reaction Mo(N(CH3)2)4* → Mo(N(CH3)2)3* + N(CH3)2* on Si-terminated tetragonal MoSi2(112)
functional: rev-vdW-DF2
remark: this method missed its lab check; the barrier may be far too high, as the path may not begin at the reactant's lowest pose; no saddle, as the path falls straight to the products; further bonds break past the saddle
activation energy along the proposed path, from the adsorbed reactant: 0.30 eV
highest energy on the proposed pathway, relative to the vapor-phase reactant: -2.85 eV